DFT results

PET-OMat-S (machine-learned potential) run on Ag2Mo5 (Fmmm), -0.75% (001) biaxial strain finished: volume = 16.1 Å³ per atom
WC run on HgTe (P3221) finished: calculated band gap = 0.37 eV; vs observed: HgTe (F-43m): band gap 0.0 eV (300 K)
HSE06@PBE run on Ga3Al3P5As (Pmm2), +1% uniaxial strain along [100], other dimensions held finished: calculated band gap = 2.11 eV
PBE+D3(BJ) run on SnSeTe (P3m1), +2% biaxial strain in the (0001) plane, other dimensions held finished: calculated band gap = 0.00 eV
MACE-MPA-0 (machine-learned potential) run on Mg4O8SnTi (F-43m) finished: longitudinal speed of sound in a polycrystal = 7.596 km/s, transverse speed of sound in a polycrystal = 4.121 km/s, elastic Debye temperature = 610.8 K
revPBE run on Ag3Pt (Pm-3m), using the Ag3In cell parameters (remark: doubtful) finished: density of states within about 0.2 eV of the Fermi level = 0.292 states/eV per atom
PBE run on rhombohedral LaAlO3 (R-3c) finished: calculated smallest direct gap = 4.070 eV; vs observed: band gap 5.6 eV (perovskite)
PBEsol run on Ag5BiS4 (Cmc21) finished: hole mass (harmonic mean over directions) = 0.988 m_e
LDA run on Ge3Sn (P3m1), +1% strain along the [0001] axis, no transverse cell relaxation finished: density of states within about 0.2 eV of the Fermi level = 0.186 states/eV per atom, energy relative to the unstrained cell = 0.882 meV/atom, uniaxial stress, positive in tension = 1.240 GPa
PBE+U run on F10Gd3Rb (Fm-3m) finished: lattice constant a = 11.94 Å
MACE-MPA-0 (machine-learned potential) run on Al2FeMnSn2 (P-4m2), -3.6% (001) biaxial strain finished: energy relative to the unstrained cell = 18.50 meV/atom, mean in-plane stress, positive in tension = -4.984 GPa
PBE run on Mg3SSe2 (Cmc21) finished: calculated band gap = 2.88 eV
rev-vdW-DF2 run on SnZnS2 (P-6m2) finished: volume = 27.3 Å³ per atom
PET-OMAD-S (machine-learned potential) run on InZn (C2/m) finished: volume = 20.3 Å³ per atom
PET-MAD-S 1.6 (machine-learned potential) run on KTeTl (Pnma) finished: lowest optical phonon at the zone centre (negative if imaginary) = 19.97 cm⁻¹
SevenNet-l3i5 (machine-learned potential) run on F2NbS (P4/mmm), -4.5% (001) biaxial strain finished: energy relative to the unstrained cell = 72.50 meV/atom, mean in-plane stress, positive in tension = -14.07 GPa